DFT results

With r2SCAN+rVV10, we obtain for the SnP (0001) surface (space group P-3m1, trigonal) a surface energy of 0.18 J/m².
With r²SCAN, we obtain for the NaLi<sub>6</sub>Pb<sub>8</sub>Cl<sub>24</sub> (01-1) surface (space group P-1, triclinic) (remark: perhaps lowered by a distortion) a surface energy of 0.18 J/m².
With r2SCAN+rVV10, we obtain for the (010) surface of Pd7PtIn2Al2 (space group Pmm2) a surface energy of 1.79 J/m².
Calculations on the (211) surface of TiTaAl2 (space group P4/mmm) with r²SCAN yield a surface energy of 2.20 J/m².
With r²SCAN, we obtain for the LiZr<sub>2</sub>N<sub>3</sub> (10-1) surface (space group C2/m, monoclinic) a surface energy of 1.20 J/m².
Calculations on the (111) surface of Ru4Zn2SnGe (space group P4/mmm) with r2SCAN+rVV10 yield a surface energy of 2.14 J/m².
Calculations on the ω-phase FeCu<sub>2</sub>Al<sub>7</sub> (113) surface (non-spin-polarized) with r²SCAN yield a surface energy of 1.51 J/m².
With r²SCAN, we obtain for the VGeSi (001) surface (space group P4/nmm, tetragonal) a surface energy of 0.91 J/m².